SiI2Br (space group Pnma) by hybrid DFT (HSE06) → computed least direct gap 4.06 eV
Cu3SiO4 (space group C2) by r2SCANh → computed least direct gap 0.86 eV, density 5.36 g/cm³, energy above competing phases 141 meV/atom
WCu2O5 (space group C2/m) by hybrid DFT (HSE06) → computed least direct gap 3.42 eV, density 5.85 g/cm³, energy above competing phases 28 meV/atom
Ba5Y8Mn4O21 (space group I4/m) by hybrid DFT (HSE06) → computed least direct gap 3.24 eV
CdNa2Cl4 (space group Pbam) by hybrid DFT (HSE06) → computed least direct gap 5.18 eV, computed band gap with spin-orbit coupling 5.14 eV
O'3-MnNaO2 by r2SCAN+U+rVV10 → computed least direct gap 2.19 eV
Ta2Ca2O7 (space group P2_1) by hybrid DFT (HSE06) → computed least direct gap 4.94 eV
CoZnBaF7 (space group P2_1/c) by r2SCAN+U → computed least direct gap 2.20 eV
BaCl2O6 (space group Fdd2) by hybrid DFT (HSE06) → computed least direct gap 7.24 eV
Y2OS2 (space group C2/m) by hybrid DFT (HSE06) → computed least direct gap 3.39 eV
LaB3O6 (space group C2/c) by hybrid DFT (HSE06) → computed least direct gap 7.40 eV, computed band gap with spin-orbit coupling 7.40 eV
Nd2Zr2O7 (space group Fd-3m) by hybrid DFT (HSE06) (remark: 4f levels left out) → computed least direct gap 5.16 eV, computed band gap with spin-orbit coupling 5.11 eV